Calculated properties

| Formula | Symmetry | Case | Method | Calculated band gap [eV] | experiment |
|---|---|---|---|---|---|
| LuBr<sub>2</sub>Cl | #1 | - | optB88-vdW+U | 4.08 | - |
| BaSn<sub>2</sub>S<sub>3</sub> | #164 | - | r2SCAN | 0.76 | - |
| cubic CdSe | #216 | -2% isotropic strain within the (110) plane | HSE06 | 1.45 | unstrained CdSe (zincblende, F-43m): band gap 1.7 eV (300 K) |
| Ni<sub>2</sub>SiO<sub>4</sub> | #227 | +3% biaxial strain in (111), no Poisson relaxation | r2SCAN0 | 6.08 | - |
| Mg3Hg3Se2S4 | Cm | on the lattice of Cd3Hg3Se2S4 | HSE06 | 1.69 | - |
| Sc<sub>2</sub>TeSe<sub>3</sub> | #1 | - | r2SCANh | 0.80 | - |
| Sc<sub>2</sub>MoC<sub>2</sub> | #15 | - | optB88-vdW | 0.00 | - |
| NaLiIn<sub>2</sub>Te<sub>4</sub> | #82 | - | HSE06 | 2.17 | - |
| Mg<sub>2</sub>Cd<sub>2</sub>HgSeTe<sub>4</sub> | #8 | -3% isotropic strain within the (010) plane | DSH | 1.90 | - |
| La<sub>2</sub>Ag<sub>3</sub>Si | #25 | lattice parameters set to La<sub>2</sub>Pt<sub>3</sub>Si values | HSE06 | 0.00 | - |
| Mg<sub>3</sub>ZnSe<sub>4</sub> | #166 | - | LDA | 0.71 | - |
| Cs<sub>2</sub>PdH<sub>4</sub> | #136 | +3.6% axial strain along [001] at fixed cross-section | HSE06 | 4.14 | - |
| Ba<sub>2</sub>Hf<sub>3</sub>S<sub>8</sub> | #12 | - | vdW-DF-cx | 1.71 | - |
| In<sub>3</sub>AlAs<sub>4</sub> | #38 | - | r2SCAN | 0.57 | - |
| Pt<sub>3</sub>Ag | #187 | - | HISS | 0.00 | - |
| MgPd3Pt2 | P-3m1 | - | HSE06 | 0.00 | - |